gaseous SiFCl, name: chlorofluorosilylene by ωB97X-D3(BJ) => harmonic wavenumber (mode 1 of 3 in ascending order) 270 cm-1, harmonic wavenumber (mode 2 of 3 in ascending order) 535 cm-1, harmonic wavenumber (mode 3 of 3 in ascending order) 860 cm-1
gaseous GeHBr3⁺, doublet, cation of: tribromogermane by ωB97X-D3(BJ) => zero-point energy 0.298 eV, lowest harmonic wavenumber 82 cm-1, highest harmonic wavenumber 2281 cm-1
Al(CH3CH(CH2)CH3)I adsorbed on Al/Sc-terminated Al3Sc(111) by rev-vdW-DF2 => net Bader charge on the adsorbate -0.42 e, work function change on adsorption (one adsorbate per 1.16 nm²) -0.13 eV, highest harmonic wavenumber of the adsorbate 3003 cm-1
the gas-phase abstraction WCl5 + SiCl3 → WCl4 + SiCl4 by CCSD(T)//ωB97X-D3(BJ) (remark: the same calculation in ωB97M-V missed its lab check on transition metals' reaction enthalpies; strong spin-orbit coupling is left out) => reaction enthalpy at 298 K -198.5 kJ/mol
adsorbed PF on Ni/Si-terminated NiSi(111) by RPBE//rev-vdW-DF2 (remark: the same calculation in rev-vdW-DF2 missed its lab check) => formation energy (against HF(g), PH3(g) and H2(g)) -0.73 eV
gaseous WF2, name: tungsten difluoride by r²SCAN-D4//ωB97X-D3(BJ) (remark: a ground state's spin is unsure) => electronic energy of the quintet relative to the triplet -0.09 eV
the aqueous oxidation of the Si-Si bond of Si(SiH3)(PH2)(OH)-SiH3 (a cluster model of silicon with phosphorus) by HO2⁻, 3 further explicit waters, etchant at 1 mol/L, multistep oxidation by DLPNO-CCSD(T)/CBS//B3LYP-D4 plus ωB97M-V/SMD solvation (remark: this method missed its lab check; the change with temperature is unreliable) => log10 of the Eyring rate per bond in s⁻¹ (80 °C, 1 mol/L of etchant) 6.8
F-covered α-cristobalite SiO2(101) (4.9 F atoms/nm²), recoil ejection of O from the surface, PKA: O with 2 O–Si bonds to the surface, depth from topmost atom: 1.42 Å, E_PKA = 11.92 eV, direction: outward normal, cell: 1.63 nm², temperature: 0 K, one trajectory by r²SCAN molecular dynamics => rise of the O (at 92.49 fs) 3.51 Å, rise of the O (at 128.42 fs) 4.03 Å
amorphous Al2O3 on amorphous InGa3Zn2O8, Ga atom (bonded to 4 O at 1.85 to 2.00 Å; 1.8 Å from the defect's centre; 0.8 Å into the amorphous Al2O3 from the interface) at an O vacancy with added 2 H (charge +4; 0.7 Å into the amorphous InGa3Zn2O8 from the interface) in a stack by HSE06 ΔSCF (remark: atoms' shifts narrowly missed their lab check; one small model of the interface; includes a wider rearrangement of the stack; the passivant doesn't stay bonded at the defect) => core-level Ga 2p binding-energy shift (relative to the same atom without the defect) 1.23 eV
AlRh [Pm-3m], free-standing [100] nanowire (d = 0.82 nm), 12 atoms/cell, cell formula Al6Rh6 by PBEsol + non-self-consistent spin-orbit coupling on rescaled r²SCAN geometries => density of states at the Fermi level 0.458 states/(eV atom)
the reaction cyclo[CH2CH2CH2CH2CH]* → cyclo[CH2CH2CH2CHCH]* + H* on W(110) by RPBE//rev-vdW-DF2 => activation barrier from the adsorbed reactant 0.26 eV
single oxygen vacancy near the interface between (100)-oriented orthorhombic Hf0.5Zr0.5O2 and the amorphous SiO2 beneath it, interface 2 + 1.8 Å into o-Hf0.5Zr0.5O2, 1 hafnium + 2 zirconium neighbours by HSE (remark: one site in one model; a metastable level; this method missed its lab check) => transition level above valence band of amorphous SiO2 (-1/-2) 5.34 eV, transition level below conduction band of amorphous SiO2 (-1/-2) 2.13 eV
reaction MoCl5* + Si* → MoCl4* + SiCl* on Si-terminated hexagonal MoSi2(10-11) by rev-vdW-DF2 (remark: the surface itself rearranges) => Mo-Cl distance in the transition state (breaking bond) 2.65 Å, Cl-Si distance in the transition state (forming bond) 2.56 Å, magnitude of the transition state's imaginary frequency (rigid slab) 81 cm-1, net Bader charge on the adsorbate in the transition state -1.42 e, zero-point correction to the forward barrier -0.03 eV
underdense amorphous InGaZnO4 of density 5.53 g/cm³, H atom (neighbours In at 2.11 Å (which has 5 O); nearest O at 1.98 and 2.65 Å) at interstitial H (charge 0; as H on metal; nearest metals In at 2.1 Å, In at 2.7 Å, In at 2.8 Å, Zn at 3.0 Å and In at 3.4 Å) by HSE06 on r²SCAN geometries (remark: a learned potential made the glass; this form is never the stable one in HSE06) => net s spin on the atom (in its PAW sphere) 0.256 electrons
one He atom on substrate-free graphene with a hexagonal six-vacancy cluster and O_C substitutions at its 6 rim sites by RPBE-D3(0) on r²SCAN+rVV10 geometries (remark: r2SCAN+rVV10 missed its lab check on the few such cases measured; partly strain, at r2SCAN+rVV10's lattice constant) => energy relative to the free gas (at the transition state for passing through) 0.005 eV, barrier to pass through the sheet from its physisorption well 0.041 eV
4H-SiC [P63mc], Si on C's site next to interstitial H, 4H polytype, charge 0, spin 1/2, on the hexagonal site of C, about Cs symmetry, nucleus: Si with 4 C at 1.87 to 1.89 Å, 6.48 Å from the atom with the most spin by PBEsol on HSE06 geometries (remark: this charge is never the stable one; the isotropic part lacks core polarization) => isotropic ²⁹Si hyperfine coupling a -19.7 MHz, axial ²⁹Si hyperfine coupling b (A∥ = a + 2b) -1.48 MHz
rutile-structured TiO2 with In-for-Ti and Cl-for-O substitutions (1 and 1, respectively, per 8-f.u. supercell), energetically most favorable arrangement found, stress-free monoclinic cell (Cm), referred to ideal rutile axes with a ≤ b by GGA-PBEsol (remark: not checked against measurements; the cell is polar, so this may be a frozen ferroelectric's response; undoped rutile TiO2 comes out much too soft; includes local shifts around the defects) => ionic polarization from formal charges 19.6 μC/cm²
LuBr2⁻ formation by electron attachment to gas-phase LuBr3 with loss of a neutral bromine atom by ωB97M-V//ωB97X-D3(BJ) (remark: not checked against measurements) => thermochemical threshold energy at 0 K 2.58 eV
gas-phase dissociative electron attachment e⁻ + Ir(allyl)(CO)3 → Ir(CO)3 + allyl⁻ by r²SCAN-D4//ωB97X-D3(BJ) (remark: not checked against measurements) => thermochemical threshold energy at 0 K 2.29 eV
Mo [Im-3m], freestanding 4.01-nm-thick (110)-oriented thin film, 18 monolayers, 300 K, transport along [001] by RPBE on rescaled r²SCAN geometries (remark: not checked against measurements) => ballistic conductance per width 64.9 G₀/nm, ballistic conductance per cross-sectional area 1.24 ×10¹⁵ S/m², ratio to the bulk's ballistic conductance per area 0.999, ratio to the bulk's conductivity (at the same constant relaxation time) 0.911
bare W(110) vs. amorphous Si3N4 (4.3 nm⁻² NH2, 4.3 nm⁻² NH), initial uptake of WCl5 after the inhibitor acetic acid (100 Pa; a layer with a one-molecule gap in each cell wherever it stays), precursor partial pressure 10 Pa by transition-state theory on r²SCAN+rVV10 (no better than guessing on published processes) (remark: this method missed its lab check on sticking probabilities; first steps on ideal surfaces, not a film's selectivity; one patch of a glass that a learned potential made; the limits are for a further step that takes 1 s or no time; the slab has a lower form; this approach missed its lab check on selectivity; uptake on Si3N4 is rough; uptake on W(110) is rough) => lower limit of log10 of the uptake rate on W(110) over that on Si3N4 (250 °C) -6.1, lower limit of log10 of the uptake rate on W(110) over that on Si3N4 (400 °C) -4.6, upper limit of log10 of the uptake rate on W(110) over that on Si3N4 (250 °C) 6.5, upper limit of log10 of the uptake rate on W(110) over that on Si3N4 (400 °C) -2.4
AlN [P63mc], struck N lattice atom, wurtzite-type, 192-atom supercell at 0 K, one trajectory with recoil energy 22.6 eV, recoil atom 4-fold coordinated by Al, moving away from one bonding partner ~3° off their bond axis, 68° from head-on with a bonding partner, polar angle 106° from c, N atom 4.1 Å along the launch line and 1.4 Å off it by r²SCAN molecular dynamics => distance of the struck atom from its site (at 2.55 fs) 0.45 Å, distance of the struck atom from its site (at 3.83 fs) 0.66 Å, distance of the struck atom from its site (at 5.14 fs) 0.87 Å, distance of the struck atom from its site (at 7.88 fs) 1.30 Å, distance of the struck atom from its site (at 11.63 fs) 1.80 Å, distance of the struck atom from its site (at 17.96 fs) 2.53 Å
gaseous dmamp, name: 1-dimethylamino-2-methyl-2-propoxyl radical by binary-encounter-Bethe (BEB) theory on Hartree-Fock orbitals with an ωB97M-V threshold (remark: not checked against measurements) => total electron-impact ionization cross section at 50 eV 17.0 Å², total electron-impact ionization cross section at 70 eV 18.5 Å², total electron-impact ionization cross section at 100 eV 18.3 Å², total electron-impact ionization cross section at 200 eV 14.9 Å², total electron-impact ionization cross section at 500 eV 8.85 Å², total electron-impact ionization cross section at 1000 eV 5.39 Å²
tetragonal HfO2 (P42/nmc) whose cation sites are 6.25% La and 6.25% Sc and whose O sites are 3.12% vacant for charge compensation, fully relaxed Hf28La2Sc2O62 supercell, one special quasi-random structure by r²SCAN+rVV10 (remark: the tetragonal cell is distorted, and is tetragonal only on average) => mean Bader charge of La 2.15 e, mean Bader charge of Hf 2.73 e, mean Bader charge of Sc 2.12 e, mean Bader charge of O -1.37 e
beta-Si3N4, carbon on the silicon site, 1e20 neutral defects per cm³ at 300 K, in the relaxation time approximation by r²SCAN + T-matrix and Boltzmann transport (remark: this method missed its lab check; this method makes the pure crystal's conductivity far too high) => phonon frequency (below which 50% of the heat is carried) 4.2 THz, phonon mean free path (below which 50% of the heat is carried) 320 nm
Ir(CH3)F5* dissociation into IrF5* and CH3* on the Al/Ir-terminated IrAl(110) surface by r²SCAN+rVV10//rev-vdW-DF2 (remark: the same calculation in rev-vdW-DF2 missed its lab check; only an estimate, as no saddle converged) => activation barrier from the adsorbed reactant 1.28 eV
wurtzite ZnO [P63mc], N on O's site, charge +2, spin 1/2, about Cs symmetry, nucleus: N with 1 O at 1.36 Å and 3 Zn at 1.93 to 2.13 Å, part of the defect and with the most spin by HSE (remark: this charge is never the stable one) => net p spin on the atom (in its PAW sphere) 0.344 electrons
bare Ru(0001), reaction RuCpEt(CO)2 → C9H9O2Ru* + H* (by C-H scission; RuCpEt(CO)2 = dicarbonyl(cyclopentadienyl)(ethyl)ruthenium) at a full inhibitor layer of aniline (bound by aniline → C6H6N* + ½ H2; 1.9 per nm²), 1.57 nm² cell, gas at 10 Pa by transition-state theory on r²SCAN+rVV10 (remark: not checked against measurements; a higher saddle may lie on the way; an unconfirmed saddle; assumes that the H is carried off; with estimated vibrations) => log10 of the net rate per site in s⁻¹, ignoring competing reactions (150 °C) 4.2, log10 of the net rate per site in s⁻¹, ignoring competing reactions (250 °C) 4.2, log10 of the net rate per site in s⁻¹, ignoring competing reactions (350 °C) 4.1
Sr3Hf2O7 in the Ruddlesden-Popper structure, -2% biaxially strained (001) film, C2/c structure, axes as in the high-symmetry RP parent cell, a ≤ b by DFT-LDA (remark: the same calculation in PBEsol on the r2SCAN+rVV10 structure missed its lab check) => optical permittivity along a 4.25, optical permittivity along b 4.25, optical permittivity along c 4.29
amorphous TiO2 with 4.1 OH per nm², bis(ethylcyclopentadienyl)ruthenium adsorbed on a full inhibitor layer of aniline (bound by aniline + OH* → C6H6N* + H2O; 2.7 per nm²), 1.46 nm² cell, gas at 10 Pa by transition-state theory on optB88-vdW//r²SCAN+rVV10 (remark: not checked against measurements; one patch of a glass that a learned potential made; with estimated vibrations) => log10 of the equilibrium fractional coverage by the intact molecule, ignoring reactions (250 °C) -1.4
net reaction TaF5(g) + 5AlI3(g) = Ta(s) + 5AlFI2(g) + (5/2)I2(g) by r²SCAN+rVV10//rev-vdW-DF2 (remark: this method missed its lab check, putting depositions too far uphill) => electronic reaction energy 4.30 eV, reaction free energy with each gas at 1 bar (200 °C) 3.17 eV, reaction free energy with each gas at 1 bar (300 °C) 2.95 eV, reaction free energy with each gas at 1 bar (400 °C) 2.72 eV
gaseous LaBr, name: lanthanum monobromide by ωB97X-D3(BJ) (remark: a ground state's spin is unsure) => La-Br distance 2.662 Å